Computed values

[r2SCAN] Cu3SiTe4 (I-42m), (102) surface plane (remark: on (102), N next to Si, H to Te): barrier to splitting adsorbed NH3 in r2SCAN = 1.01 eV, transition-state energy for splitting NH3 in r2SCAN = -0.381 eV, energy of NH3's fragments side by side in r2SCAN = -0.69 eV
[r2SCAN] HgPb4 (R-3m), (0001) surface plane (remark: on the Pb side of (0001), next to Pb): barrier to splitting adsorbed NH3 in r2SCAN = 2.25 eV, barrier to splitting gaseous NH3 in r2SCAN = 2.11 eV, energy of NH3's fragments side by side in r2SCAN = 1.52 eV, transition-state energy for splitting NH3 in r2SCAN = 2.115 eV
[r2SCAN] ZrInAl (I4_1/amd), (001) surface plane (remark: on (001), N next to Zr, H to In and Zr): barrier to splitting adsorbed NH3 in r2SCAN = 1.67 eV, barrier to splitting gaseous NH3 in r2SCAN = 0.64 eV, transition-state energy for splitting NH3 in r2SCAN = 0.645 eV
[r2SCAN] PrZnGe (P6_3/mmc), (10-14) surface plane (remark: on (10−14), N next to Pr, H to Ge and Pr): barrier to splitting adsorbed NH3 in r2SCAN = 0.88 eV, energy of NH3's fragments side by side in r2SCAN = -1.22 eV, transition-state energy for splitting NH3 in r2SCAN = -0.086 eV
[r2SCAN] Sc3Bi2Se (P6_3/mmc), (10-10) surface plane (remark: on (10−10), N next to Sc, H to Bi and Sc): barrier to splitting adsorbed NH3 in r2SCAN = 0.74 eV, transition-state energy for splitting NH3 in r2SCAN = -0.711 eV
[r2SCAN] Nd5AsS4 (I4/mmm), (001) surface plane (remark: on the second side of (001), next to Nd): barrier to splitting adsorbed NH3 in r2SCAN = 1.69 eV, barrier to splitting gaseous NH3 in r2SCAN = 0.99 eV, energy of NH3's fragments side by side in r2SCAN = -0.41 eV, transition-state energy for splitting NH3 in r2SCAN = 0.986 eV
[r2SCAN] Sc5Zr3N8 (R-3m), (01-12) surface plane (remark: on the Sc3ZrN4 side of (01−12), nearest to N and Zr): barrier to splitting adsorbed NH3 in r2SCAN = 0.59 eV, energy of NH3's fragments side by side in r2SCAN = -0.43 eV, transition-state energy for splitting NH3 in r2SCAN = -0.102 eV
[r2SCAN] TiNbB4 (P6/mmm), (0001) surface plane (remark: on the Ti side of (0001), next to Ti): barrier to splitting adsorbed NH3 in r2SCAN = 0.29 eV, transition-state energy for splitting NH3 in r2SCAN = -0.76 eV, energy of NH3's fragments side by side in r2SCAN = -3.10 eV